According to MACE-MPA-0 (machine-learned potential), RuIrCo6 (Pmm2) has a K0 of 224 GPa. According to DFT (LDA), RbSnBi (P63mc) has a K0 of 23 GPa. At the GLLB-SC level, CsBrCl2 (P63/mmc) (+1% biaxial strain in the (0001) plane) shows a computed min. direct gap of 4.722 eV. At the rVV10 level, C7H8Se (P21) (at a pressure of 2 GPa) shows a lowest zone-center optical phonon frequency (negative if imaginary) of 47.03 cm⁻¹. At the DFT-PBEsol level, LiSnNO (Pmmn) shows a K0 of 115 GPa. At the PET-OMat-S (machine-learned potential) level, CoPtRu2Si5 (P3m1) shows an average volume per atom of 14.8 A^3/atom. At the v2-sregTM level, VTe2 (Pa-3) shows a maximum site-projected spin moment of 2.455 μ_B. According to DFT-PBEsol, MgLi2SiTe4 (I-42m) has a formation energy of -0.58 eV atom⁻¹.